a shorted capacitor of wurtzite Al0.75Y0.25N (0001) between Mo(110) electrodes (8 cation planes thick, ordered alloy with zigzag chains of the rarer cation, bcc Mo strained to fit the film, single domain, planes counted from the interface that the polarization points away from) was studied in r²SCAN+rVV10 (remark: not checked against measurements; the electrode is strained by up to 5.1%; an interface reacted), where its average atoms-in-molecules (AIM) charge per cation in cation layer 1 equals 2.25 e, its average atoms-in-molecules (AIM) charge per cation in cation layer 2 equals 2.27 e, its average atoms-in-molecules (AIM) charge per cation in cation layer 3 equals 2.28 e, its average atoms-in-molecules (AIM) charge per cation in cation layer 4 equals 2.27 e, its average atoms-in-molecules (AIM) charge per cation in cation layer 5 equals 2.28 e and its average atoms-in-molecules (AIM) charge per cation in cation layer 6 equals 2.28 e.
Within r²SCAN+rVV10, a shorted capacitor of wurtzite ZnO (0001) between Zr-ended ZrN(111) electrodes (8 cation planes thick, rock-salt ZrN strained to fit the film, single domain, planes counted from the interface that the polarization points away from) (remark: not checked against measurements; an interface reacted) is found to have an average atoms-in-molecules (AIM) charge per cation in cation layer 1 of 0.34 e, an average atoms-in-molecules (AIM) charge per cation in cation layer 2 of 1.26 e, an average atoms-in-molecules (AIM) charge per cation in cation layer 3 of 1.27 e, an average atoms-in-molecules (AIM) charge per cation in cation layer 4 of 1.27 e, an average atoms-in-molecules (AIM) charge per cation in cation layer 5 of 1.27 e and an average atoms-in-molecules (AIM) charge per cation in cation layer 6 of 1.27 e.
a metal-ferroelectric-metal stack of (001)-oriented Pca2_1 Hf0.5Zr0.5O2 and Si-terminated CoSi2(001) at zero bias (8 cation planes thick, ordered alloy, fluorite-type CoSi2 strained to fit the film, abrupt single-domain model, polarization counted from cubic fluorite, with 1/2 O removed and 1/2 N added for each outermost cation at its top interface, polarized toward the top interface, planes counted from the interface that the polarization points away from) was studied in r²SCAN+rVV10 (remark: not checked against measurements; the electrode is strained by up to 5.1%), where its average atoms-in-molecules (AIM) charge per cation in cation layer 1 equals 2.59 e, its average atoms-in-molecules (AIM) charge per cation in cation layer 2 equals 2.67 e, its average atoms-in-molecules (AIM) charge per cation in cation layer 3 equals 2.67 e, its average atoms-in-molecules (AIM) charge per cation in cation layer 4 equals 2.67 e, its average atoms-in-molecules (AIM) charge per cation in cation layer 5 equals 2.67 e and its average atoms-in-molecules (AIM) charge per cation in cation layer 6 equals 2.67 e.
a ferroelectric Pca2_1 Hf0.5Zr0.5O2(001) film sandwiched between Ti-terminated TiN(111) electrodes under short-circuit conditions (8 cation planes thick, ordered alloy, rock-salt TiN strained to fit the film, abrupt single-domain model, polarization counted from cubic fluorite, with Sc in place of all the outermost cations and 1/2 O removed for each outermost cation at its top interface, polarized toward the top interface, planes counted from the interface that the polarization points away from) was studied in r²SCAN+rVV10 (remark: not checked against measurements; the film became distorted at an interface), where its average atoms-in-molecules (AIM) charge per cation in cation layer 1 equals 2.18 e, its average atoms-in-molecules (AIM) charge per cation in cation layer 2 equals 2.67 e, its average atoms-in-molecules (AIM) charge per cation in cation layer 3 equals 2.67 e, its average atoms-in-molecules (AIM) charge per cation in cation layer 4 equals 2.67 e, its average atoms-in-molecules (AIM) charge per cation in cation layer 5 equals 2.67 e and its average atoms-in-molecules (AIM) charge per cation in cation layer 6 equals 2.67 e.